Computed values

| compound | symmetry | case | method | nuclear quadrupole coupling constant of ¹¹B [MHz] | atomic spin population (Voronoi partitioning) [electrons] |
|---|---|---|---|---|---|
| BN | F-43m | vanadium (V, which isn't a vacancy) on B's site, charge +1, spin 1/2, about D2d symmetry, nucleus: B with 4 N at 1.53 to 1.57 Å, 2.63 Å from the atom with the most spin, mean of 8 alike | r²SCAN on HSE06 geometries | -0.45 | 0.009 |